With rigid-ion Morse (force field), we obtain for orthorhombic Sr2ZrTiO6 (Amm2, #38) (remark: doubtful) a volume of 13.3 Å³ per atom.